{"compound": "fourth intermediate in the aqueous cleavage of the Si-N bond of Si(NH2)2F-N(SiH3)2 (a cluster model of silicon nitride) by water (helped by NH3)", "system": "3 further explicit waters, etchant at 1 mol/L, associative path; at this point: adduct", "method": "ωB97M-V/SMD//B3LYP-D4", "WBI(Si–N_leaving)": 0.68, "IAO net charge q(Si) of the central atom [e]": 1.84, "IAO partial charge of the leaving nitrogen atom [e]": -1.35, "WBI of the newly formed Si–O bond": 0.81}
{"compound": "substitutional Mn on the B site (Mn_B) in freestanding monolayer h-BN", "method": "rev-vdW-DF2", "remark": "depends on the cell's size; a lower bound, as the guest's own compounds aren't counted; not checked against measurements", "neutral-state formation energy at B-rich chemical potentials, with alpha-phase manganese as the Mn source [eV]": 5.72, "neutral-state formation energy at N-rich chemical potentials, with alpha-phase manganese as the Mn source [eV]": 3.17}
{"compound": "Me-amd overlayer on the mixed Co/Si-terminated (110) face of CoSi₂", "system": "1.62 nm² cell, Me-amd: N,N'-dimethylacetamidinate", "method": "RPBE//rev-vdW-DF2", "remark": "not checked against measurements", "adlayer energy of formation normalized per adsorbate, 0.6 adsorbates per nm², reference gases CH₄, NH₃ and H₂ [eV]": 4.71, "adlayer energy of formation normalized per adsorbate, 1.2 adsorbates per nm², reference gases CH₄, NH₃ and H₂ [eV]": 4.80, "adlayer energy of formation normalized per adsorbate, 1.9 adsorbates per nm², reference gases CH₄, NH₃ and H₂ [eV]": 4.90, "adlayer energy of formation normalized per adsorbate, 2.5 adsorbates per nm², reference gases CH₄, NH₃ and H₂ [eV]": 4.97, "adlayer energy of formation normalized per adsorbate, 3.1 adsorbates per nm², reference gases CH₄, NH₃ and H₂ [eV]": 5.46, "adlayer energy of formation normalized per adsorbate, 3.7 adsorbates per nm², reference gases CH₄, NH₃ and H₂ [eV]": 5.93}
{"compound": "a-SiO₂ with 4.1 OH/nm²", "system": "reaction O-H* + O-Ni(C5H5)* → (O)2Ni* + CpH (later ligand exchange; following O-H* + NiCp2 → O-Ni(C5H5)* + CpH; the grafted Ni is bonded to one O and one OH of the surface), in-plane supercell area 1.45 nm²", "method": "transition-state theory on ωB97M-V//r²SCAN+rVV10", "remark": "r2SCAN+rVV10 missed its lab check on barriers; a higher saddle may lie on the way; a lower path may exist; one patch of a glass that a learned potential made; the products lie above the transition state", "decadic logarithm of the kinetic constant for passing over the barrier, k in s⁻¹, at 100 °C": -4.2, "decadic logarithm of the kinetic constant for passing over the barrier, k in s⁻¹, at 200 °C": -0.6, "decadic logarithm of the kinetic constant for passing over the barrier, k in s⁻¹, at 300 °C": 1.7, "decadic logarithm of the kinetic constant for passing over the barrier, k in s⁻¹, at 400 °C": 3.4}
{"compound": "TiSi2", "space_group": "Cmcm", "system": "Zn migration by the vacancy mechanism, on Si's site, paired with a vacancy of Si, axes a < c < b", "method": "r²SCAN", "remark": "not checked against measurements", "E_b(solute–vacancy), with E_b > 0 for attraction [eV]": -0.15}
{"compound": "interstitial O near the interface of amorphous Al2O3 on bixbyite In2O3(001)", "system": "0.0 Å into the amorphous Al2O3 from interface 2, bonded to 2 Al + 1 O at charge +2, bonded to 4 In at charge -2", "method": "HISS", "remark": "one site in one model; the defect moves or rebonds away from this site; its depth differs with its charge; the same calculation in HSE06 missed its lab check", "effective electron correlation energy, U_eff, of the defect in charge state -1 [eV]": -1.06}
{"compound": "lone Zn adatom at a B-type step edge on the Zn(0001) surface", "method": "transition-state theory on RPBE with r²SCAN+rVV10's prefactor", "remark": "the same calculation in r2SCAN+rVV10 missed its lab check on barriers; only a scale, as the barrier is under 3 kT", "hop frequency per pathway for crossing the descending step at 25 °C [s⁻¹]": 6.2e+11, "hop frequency per pathway for crossing the descending step at 100 °C [s⁻¹]": 6.5e+11, "hop frequency per pathway for crossing the descending step at 250 °C [s⁻¹]": 6.9e+11, "hop frequency per pathway for crossing the descending step at 400 °C [s⁻¹]": 7.2e+11}
{"compound": "TaSi₂", "space_group": "P6₂22", "system": "free-standing [2-1-10] nanowire (d = 1.18 nm), 36 atoms per unit cell, composition Ta₁₂Si₂₄", "method": "r²SCAN", "bond deficit of the ideal cut normalised to the bulk bond count (r_cut = 3.13 Å) [%]": 21, "undercoordinated atom fraction (as cut, before relaxation) [%]": 69}
{"compound": "monoclinic ZrO₂", "system": "N interstitial (Nᵢ), overall spin moment 1 μB when the defect charge is +4, 0 μB when it is +3, metastable arrangement when it is +3", "method": "HSE06", "remark": "one charge is never the lowest (negative U); the host also self-traps holes; such energies were too low in their lab check", "vertical excitation energy from the VBM to the defect level, initial charge state +4 [eV]": 2.71}
{"compound": "NbN", "space_group": "P-6m2", "system": "Au on Nb's site, rich limits set by the pure elements or spontaneous vacancies, ignoring other compounds", "method": "RPBE on r²SCAN geometries", "remark": "not checked against measurements", "solution energy of Au under Nb-rich conditions, relative to bulk Au [eV]": 5.19, "solution energy of Au under N-rich conditions, relative to bulk Au [eV]": 3.28}
{"compound": "Mo(CH₂CHCHCH₂)₃(g) + 3 H₂(g) → Mo(s) + 6 C₂H₄(g)", "method": "rev-vdW-DF2", "remark": "this method missed its lab check, putting depositions too far uphill", "E_elec(products) − E_elec(reactants) [eV]": 0.21, "Gibbs free energy of reaction at 200 °C and 1 bar partial pressure of each gas [eV]": -1.81, "Gibbs free energy of reaction at 300 °C and 1 bar partial pressure of each gas [eV]": -2.28, "Gibbs free energy of reaction at 400 °C and 1 bar partial pressure of each gas [eV]": -2.73}
{"compound": "Ge(111), with one H on each top Ge atom", "system": "etch step (*Ge)GeH(OH)2 + HF(g) + H2O(g) → *GeH + GeHF(OH)2(g) + H2O(g) (HF breaking the last Ge-Ge back bond, with H2O as the proton's relay), 1.25 nm² cell", "method": "transition-state theory on rev-vdW-DF2//r²SCAN+rVV10", "remark": "r2SCAN+rVV10 missed its lab check on barriers", "log10 of the elementary-step rate constant in s⁻¹ from the adsorbed state at T = 25 °C": -13.9, "log10 of the elementary-step rate constant in s⁻¹ from the adsorbed state at T = 250 °C": -2.3, "log10 of the elementary-step rate constant in s⁻¹ from the adsorbed state at T = 600 °C": 3.8}
{"compound": "rutile SnO₂", "space_group": "P4₂/mnm", "system": "Cd substitutional on Sn (Cd(Sn)), charge +1, spin 3/2, about C1 symmetry, nucleus: Cd with 6 O at 2.11 to 2.31 Å, part of the defect, 2.3 Å from the atom with the most spin", "method": "r²SCAN on HSE06 geometries", "spin-up minus spin-down electron count in the atom's Voronoi cell [electrons]": 0.178}
{"compound": "H monomer on bare InP(110)", "method": "transition-state theory on PBEsol with r²SCAN+rVV10's prefactor", "remark": "the same calculation in r2SCAN+rVV10 missed its lab check on barriers", "hopping rate per path in the second easiest direction at 25 °C [s⁻¹]": 1.8e-07, "hopping rate per path in the second easiest direction at 100 °C [s⁻¹]": 0.0019, "hopping rate per path in the second easiest direction at 250 °C [s⁻¹]": 78, "hopping rate per path in the second easiest direction at 400 °C [s⁻¹]": 30000}
{"compound": "wurtzite AlN", "space_group": "P63mc", "system": "Ga on Al's site next to Ge on Al's site, charge 0, spin 1/2, about Cs symmetry, nucleus: N with 3 Al at 1.86 to 1.90 Å and 1 Ge at 1.97 Å, 1.97 Å from the atom with the most spin, mean of 2 alike", "method": "PBEsol on HSE06 geometries", "remark": "this charge is never the stable one", "¹⁴N isotropic hyperfine coupling constant [MHz]": 73.0, "¹⁴N dipolar HFCC A_dip (A∥ = A_iso + 2A_dip) [MHz]": 5.34, "e²Qq/h (¹⁴N) [MHz]": 1.51, "spin-up minus spin-down electron count in the atom's Voronoi cell [electrons]": 0.130}
{"compound": "amorphous In-Ga-Zn oxide (In:Ga:Zn = 2:1:2)", "system": "O atom (bonded to 2 In, 1 Ga and 1 Zn at 1.91 to 2.30 Å), defect-free, quenched sample 7", "method": "r²SCAN with semicore states", "remark": "such values missed their lab check; a learned potential made the glass", "¹⁷O NMR quadrupolar coupling parameter C_Q [MHz]": 2.82}
{"compound": "HBr-induced splitting of WO₂(OH)-OWO₂OH (WO₃ model cluster) at its W–O bond under aqueous conditions", "system": "pathway via initial coordination of the entering group to the metal, an alternative to the lowest one located, 3 additional explicit waters, preassembled etchant at 1 mol/L", "method": "ωB97M-V/SMD//B3LYP-D4", "remark": "this method missed its lab check; the metal has fewer neighbors than in many solids, so may react far more easily than its film; the metal may hold too few waters; ωB97M-V's barriers on metals are below measured ones; forms with a further bridge, which can be much lower, were left out", "free energy of activation ΔG_act (25 °C, max. rise from reactants or any prior minimum) [kJ/mol]": 60.4}
{"compound": "transition state of the gas-phase reaction Mo(cyclo[CH2CHCHCHCHCHCH])(CO)2 + Si(OH)(NH2)3 → MoH(cyclo[CH2CHCHCHCHCHCH])(OSi(NH2)3)(CO)2", "system": "singlet path; second reactant: a molecular model of a silanol on nitride; surface modeled: silicon nitride", "method": "ωB97X-D3(BJ)", "r_C–H (extra reactant–reactant bond) [angstrom]": 1.76, "MBO(C–H) for the additional bond between reactants 1 and 2": 0.15}
{"compound": "α-Al₂O₃", "space_group": "R-3c", "system": "Cl-Zr pair (Cl(O)–Zr(Al)), energetically preferred configuration in each charge state", "method": "r²SCAN", "remark": "the spin is unsure; the supercell may bias an open shell's anisotropy; not checked against measurements", "algebraically smallest eigenvalue of P_ij, the elastic dipole tensor, in the 0 charge state (positive if the crystal expands) [eV]": 28.8, "intermediate principal elastic dipole component, charge 0 (sign convention: positive = expansive) [eV]": 41.5, "maximum eigenvalue of the elastic dipole tensor P_ij for q = 0 (positive = expansive) [eV]": 47.8}
{"compound": "InAlP2", "space_group": "P-4m2", "system": "Ge on P's site", "method": "HSE06", "r_min(Ge–Al), charge state q = +1 [angstrom]": 2.47, "Ge dopant offset from the lattice site at q = +1 [angstrom]": 0.25, "r_min(Ge–Al), charge state q = 0 [angstrom]": 2.45, "Ge dopant offset from the lattice site at q = 0 [angstrom]": 0.14, "r_min(Ge–Al), charge state q = -1 [angstrom]": 2.42, "Ge dopant offset from the lattice site at q = -1 [angstrom]": 0.04}
{"compound": "TaAs", "space_group": "I41md", "system": "free-standing 0.59 nm thick (001) film, 4 atomic layers, unlike faces with the top one Ta-terminated, with 8.4 F atoms/nm² adsorbed in an ordered layer on the top face", "method": "RPBE on rescaled r²SCAN geometries", "DOS(E_F) normalised by the number of atoms in the conductor [states/(eV atom)]": 0.604}
{"compound": "zincblende SiC", "system": "Rh substitutional on Si (Rh(Si)), 3C polytype, charge -1, spin 1, about Cs symmetry, nucleus: C with 3 Si at 1.84 to 1.87 Å and 1 Rh at 2.02 Å, 2.02 Å from the atom with the most spin, mean of 2 alike", "method": "HSE06", "remark": "the ground state is unsure", "¹³C hyperfine tensor eigenvalue with the smallest absolute value [MHz]": -0.85, "intermediate-magnitude principal value of the ¹³C hyperfine tensor [MHz]": -3.44, "¹³C hyperfine principal value A_zz (largest in magnitude) [MHz]": 11.6, "core spin-polarisation contribution to the ¹³C Fermi contact term [MHz]": -5.34}
{"compound": "rhombohedral AlLaO₃", "system": "Hf-N pair (Hf(Al)–N(O)), in the q = 0 charge state", "method": "r²SCAN", "remark": "such values missed their lab check", "O 1s core-electron binding energy shift ΔCEBE referenced to defect-free bulk (initial-state model, mean of 4 atoms at a distance of 2.3 Å from the defect centre) [eV]": 0.26, "initial-state O 1s core-level shift ΔE_B with respect to the perfect crystal for the atom at 3.1 Å from the defect centre [eV]": 0.05, "O 1s core-electron binding energy shift ΔCEBE referenced to defect-free bulk (initial-state model, mean of 2 atoms at a distance of 3.4 Å from the defect centre) [eV]": -0.04, "O 1s core-electron binding energy shift ΔCEBE referenced to defect-free bulk (initial-state model, mean of 2 atoms at a distance of 3.5 Å from the defect centre) [eV]": -0.08}
{"compound": "short-circuited TaN(111)/Hf₀.₅Zr₀.₅O₂(001)/TaN(111) capacitor with a polar Pca2_1 film and Ta-terminated electrodes", "system": "cation-ordered alloy, 8 cation planes thick, rocksalt TaN coherently strained to the film, sharp interfaces, no domain walls, P with respect to cubic fluorite, nitrogen excess of 1/2 per outermost cation at the upper interface, P away from that interface", "method": "r²SCAN+rVV10", "remark": "not checked against measurements; an electrode reconstructed; an electrode reconstructed in the reference capacitor", "top-interface n-type SBH change from its stoichiometric value [eV]": 0.03}